1. OH-terminated amorphous Ta<sub>2</sub>O<sub>5</sub> (4.7 OH nm⁻²), Hf atom (in C8H26HfN4; bonded to 4 N, and to 2 O of the surface) of reacted Hf(NMe2)4 (turned into C8H26HfN4 (with H2 from the slab, on O)), coverage 0.79 × 10¹⁴ cm⁻²: HSE06 ΔSCF on r2SCAN+rVV10 geometries (remark: its lab check passed, but had no case like this; one small patch, and a learned potential made the glass; the surface is metastable, as it has a lower form; its calibration, in a metal, may not carry over; other products may be lower; less sure for a transition metal in a compound) Hf 4f7/2 BE (vs. E<sub>vac</sub> of the adsorbate-free surface, one-point calibration to experiment) 21.03 eV
2. reaction NiCp2* + H* → Ni(Cp)* + CpH* on Ni/Si-terminated NiSi(010) (axes b < a < c): optB88-vdW//rev-vdW-DF2 (remark: this method puts whole depositions too far uphill) reaction energy relative to isolated adsorbed species, without coadsorbate interactions -2.47 eV
3. intermediate in the aqueous cleavage of the Ge-Si bond of GeH2-Si on an edge of a ten-atom cage cut from silicon and capped with H, as on a (100) face, with Si elsewhere (a cluster model of SiGe) by F⁻, 3 further explicit waters, etchant at 1 mol/L, direct path with no adduct; at this point: with the bond broken and a new group on the center: B3LYP-D4/C-PCM internuclear distance of the scissile Ge–Si bond to the leaving group 4.419 Å
4. perovskite KTaO3 with 4 Na for K in 8 formula units, one quasi-random cell, stress-free, space group Pmmm, pseudocubic axes a ≤ b ≤ c: DFT (PBEsol) (remark: not checked against measurements; functionals give different space groups; the soft mode is very sensitive to the pseudopotentials; includes local shifts around the defects) point-charge polarization with formal ionic charges 0.0 μC cm⁻²
5. reaction Rh(acac)(cod)* → Rh(acac)* + cod* on Rh(211) precovered with 11.2 B per nm², 1.78 nm² cell, acac: acetylacetonate, cod: 1,5-cyclooctadiene: harmonic transition-state theory on r2SCAN+rVV10//rev-vdW-DF2 (remark: the same calculation in rev-vdW-DF2 missed its lab check on clean surfaces' barriers; the surface itself rearranges; the barrier may be far too high, as the path may not begin at the reactant's lowest pose; DFT didn't follow the whole path; the slab's lower magnetic state isn't used; may be too fast, as any rise to the separated fragments isn't counted) decadic logarithm of the forward rate coefficient in s⁻¹ at 200 °C 5.3, decadic logarithm of the forward rate coefficient in s⁻¹ at 300 °C 6.7, decadic logarithm of the forward rate coefficient in s⁻¹ at 400 °C 7.7
6. polar orthorhombic (Pca21) ZrO<sub>2</sub> with Al on 12.5% of the cation sites and compensating vacancies on 3.12% of the O sites, (111)-oriented film at 0% biaxial strain, single Zr<sub>28</sub>Al<sub>4</sub>O<sub>62</sub> special quasirandom structure: r2SCAN+rVV10 (remark: not checked against measurements; the polar phase is strongly distorted) lattice constant a 5.248 Å, cell length b 5.002 Å, unit-cell dimension along the c axis 5.081 Å
7. zinc oxide, C<sub>O</sub> defect, q = +4, C displaced from the lattice site on relaxation, similar to a vacancy–interstitial complex: HSE06 (partly with r2SCAN force constants) + T-matrix (remark: not checked against measurements; the defect's scattering is probably a little low; a charged defect's resonance can depend on the cell's size; from a small supercell, whose images affect the defect strongly; rough, as an atom is too loosely held to be harmonic; the force constants are rough) lowest resonance frequency of phonon scattering from scattering phase shifts, sharp and broad resonances alike 1.1 THz
8. product complex of the gas-phase ligand exchange BBr3 + Al(N(CH3)2)3 → BBr2N(CH3)2 + Al(N(CH3)2)2Br, singlet state: r2SCAN-D4//ωB97X-D3(BJ) (remark: not checked against measurements) enthalpy relative to the separated reactants at 298 K -293.5 kJ mol⁻¹
9. near-interface Si dangling bond with three Si back-bonds at HfO<sub>2</sub>/Si(001), 0.6 Å into the Si from interface 1, the upper (001) face of Si against HfO2, total charge 0, reaction: Si-H + HF → Si-F + H2: hybrid DFT (HSE06) (remark: one path at one site in one model; an end point may not be fully relaxed; more than one step, with one saddle converged; not checked against measurements) transition state (TS) energy with the non-interacting neutral passivated defect and HF gas molecule as the reference 1.59 eV
10. solid Ti(C16H29Si)(C7H7) (C16H29Si has SMILES Cc1c(C(C)C)c(C(C)C)c(C)[c-]1[Si](C)(C)C, C7H7 has SMILES C1=CC=C[CH-]C=C1), molecular crystal, space group Cmce, 4 formula units per primitive cell, hypothetical packing copied from the Zr analogue: rev-vdW-DF2 (remark: this method missed its lab check on differences between like compounds; this functional's sublimation energies depend on the pseudopotentials) sublimation energy excluding zero-point and thermal contributions 136.0 kJ mol⁻¹, estimated sublimation enthalpy ΔH<sub>sub</sub> at 298 K (static ΔE<sub>sub</sub> − 2RT) 131.1 kJ mol⁻¹, negative of the intermolecular lattice energy 141.9 kJ mol⁻¹, negative of the monomer deformation energy in the crystal (−E<sub>def</sub>) -5.8 kJ mol⁻¹
11. aluminum nitride, Mg<sub>Al</sub>–Ga<sub>Al</sub> center, charge 0, spin 1/2, about Cs symmetry, nucleus: Al with 4 N at 1.87 to 1.90 Å, 1.9 Å from the atom with the most spin, mean of 2 alike: r2SCAN on HSE06 geometries (remark: the isotropic part lacks core polarization) isotropic ²⁷Al HFCC -22.6 MHz, ²⁷Al dipolar hyperfine coupling b (A<sub>∥</sub> = a<sub>iso</sub> + 2b) 0.67 MHz
12. O_i in a-InGaZnO<sub>4</sub> (quench rate 270 K/ps): DFT (r2SCAN) (remark: a learned potential made the glass; not checked against measurements; it may sooner change its charge at some sites; a lower hop is often missed) standard deviation over sites of the lowest single-hop barrier (charge -2, the spare oxide ion moves on) 0.30 eV
13. the aqueous cleavage of the Si-N bond of SiF3-NHSiH3 (a cluster model of silicon nitride) by HF2⁻, 2 further explicit waters, etchant at 1 mol/L, associative path: PBE0-D3(BJ)/SMD//B3LYP-D4 (remark: this method missed its lab check) free energy of the product complex with respect to the isolated reactants at 25 °C -57.5 kJ mol⁻¹
14. cubic boron nitride [F-43m], V<sub>B</sub>–C<sub>B</sub> center, charge -1, spin 1/2, about Cs symmetry, nucleus: N with 4 B at 1.56 to 1.59 Å, 2.43 Å from the atom with the most spin: hybrid DFT (HSE06) ¹⁴N principal hyperfine coupling constant (smallest in magnitude) 5.27 MHz, ¹⁴N A-tensor eigenvalue of intermediate magnitude 5.36 MHz, largest-magnitude principal value of the ¹⁴N hyperfine tensor 12.7 MHz, core-polarization contribution to the ¹⁴N isotropic hyperfine coupling constant -2.22 MHz
15. TaF4 adsorbed on Al-terminated Al3Ta(110) precovered with 2.9 C2H5 per nm², 1.4 nm² cell: optB88-vdW//rev-vdW-DF2 (remark: the same calculation in rev-vdW-DF2 missed its lab check on clean surfaces) adsorption energy (negative values indicate binding) -3.22 eV, adsorption energy penalty vs. the clean surface (positive = weaker binding) -0.07 eV
16. near-interface oxygen vacancy in the a-Al<sub>2</sub>O<sub>3</sub>/ZnO(11-20) stack, 3.8 Å into the ZnO from interface 1, total charge 0, reaction: the O vacancy + H2 → 2 H on its cations: HISS (remark: one path at one site in one model; not checked against measurements) initial-state energy, E<sub>IS</sub>, with the lone neutral site and H<sub>2</sub> in the gas phase as the energy zero 1.83 eV, E<sub>TS</sub> relative to neutral site + H<sub>2</sub>(g) 2.21 eV, formation energy of the final state from the neutral site and gas-phase H<sub>2</sub> 0.30 eV
17. gallium nitride, N<sub>i</sub>–Fe<sub>Ga</sub> center, charge -1, spin 3/2, about Cs symmetry, nucleus: N with 1 N at 1.39 Å, 2 Ga at 1.86 to 2.03 Å and 1 Fe at 1.91 Å, part of the defect, 1.91 Å from the atom with the most spin, mean of 2 alike: hybrid DFT (HSE06) atomic p spin population ρ<sub>p</sub> (PAW sphere) -0.106 electrons
18. hexagonal germania, N<sub>O</sub>–N<sub>O</sub> center, charge +1, spin 1/2, about C1 symmetry, nucleus: O with 2 Ge at 1.73 to 1.74 Å, 3.84 Å from the atom with the most spin: DD-PBE0 on HSE06 geometries ¹⁷O Fermi contact term -2.36 MHz, electron–nuclear dipolar coupling constant T for ¹⁷O (A∥ = A<sub>iso</sub> + 2T) -2.69 MHz, electric quadrupole interaction constant eQV_zz/h of O-17 -7.84 MHz, local spin population from Voronoi analysis 0.014 electrons
19. clean Pt(111) single-crystal surface, ordered monolayer of the phosphonic acid C11H26NO3P (R-PO(OH)2 → RPO3H* + ½ H2, R = 11-aminoundecyl): optB88-vdW on rev-vdW-DF2 geometries (remark: not checked against measurements; a small difference, which magnifies errors; at one density or more, includes a rearrangement of the surface) differential reaction energy per molecule from 4.28 to 5.00 molecules/nm² (negative = favorable) -2.7 eV
20. orthorhombic titanium disilicide [Cmcm], vacancy-mediated molybdenum diffusion, on the Ti site, paired with a V_Ti, axes a < c < b, rich limits from the pure elements or spontaneous vacancy formation, competing phases ignored: optB86b-vdW on r2SCAN geometries (remark: the same calculation in r2SCAN missed its lab check; diffusion in real samples may be far faster) activation energy of diffusion with equilibrium vacancies, Ti-rich 7.73 eV, activation energy of diffusion with equilibrium vacancies, Si-rich 6.03 eV
21. bare β-Ga2O3(010), surface O atom (bonded to 2 Ga, and to Mo of the adsorbate; 0.2 Å below the adsorbate-free surface's top heavy atom) beside reacted MoF6 (split into F4Mo (on Ga and O) and 2 × F (on Ga)), coverage 0.73 per nm²: r2SCAN on r2SCAN+rVV10 geometries (remark: the surface is metastable, as it has a lower form; other products may be lower; less sure, as electrons probably drifted into a level that the hole pulls down) Bader charge on O in the core-hole state, including the charge of the hole -0.70 e
22. an extra Ir atom in borosilicate glass with four B to 15 Si, Fermi level at mid-gap: r2SCAN+rVV10 on r2SCAN geometries (remark: not checked against measurements; the glass is a bond-switching model) energetically favoured charge state 0.00 e
23. amorphous HfO<sub>2</sub> film on amorphous InGa<sub>3</sub>Zn<sub>2</sub>O<sub>8</sub>, Ga atom (bonded to 3 O at 1.81 to 1.91 Å and 1 Ga at 2.44 Å; 2.2 Å from the defect's centre; 6.6 Å into the amorphous InGa3Zn2O8 from the other interface) at an O vacancy with added 2 H (charge +2; 5.9 Å into the amorphous InGa3Zn2O8 from the interface) in a stack: HSE06 ΔSCF (remark: atoms' shifts narrowly missed their lab check; one small model of the interface; includes a wider rearrangement of the stack; atoms move off their sites; the passivant doesn't stay bonded at the defect) XPS binding-energy shift of Ga 2p from the same atom's defect-free value -0.27 eV
24. indium phosphide, Cr<sub>In</sub> defect, ground-state configuration in each charge state: hybrid DFT (HSE06) CTL (+1/0) referenced to the valence band edge, cell volume changed hydrostatically by -1.5% 0.230 eV, CTL (+1/0) referenced to the valence band edge, cell volume changed hydrostatically by +1.5% 0.224 eV, defect level (+1/0) above E<sub>v</sub> with -2% biaxial strain in the (001) plane, in the energetically preferred orientation 0.059 eV, defect level (+1/0) above E<sub>v</sub> with +2% biaxial strain in the (001) plane, in the energetically preferred orientation 0.036 eV, Fermi level above E<sub>V</sub> at which the stable charge state changes between +1 and 0, for the lowest-energy defect orientation at -1% strain under uniaxial stress along [110] 0.165 eV, Fermi level above E<sub>V</sub> at which the stable charge state changes between +1 and 0, for the lowest-energy defect orientation at +1% strain under uniaxial stress along [110] 0.150 eV